Nb$_{5}$VMoMn (space group Amm2, No. 38) | BEEF-vdW (remark: doubtful: it includes the strain energy of another functional's geometry) | enthalpy of mixing ΔH$_{mix}$ from the Cmmm end members Nb$_{6}$MoMn and V$_{6}$MoMn 17.25 meV/atom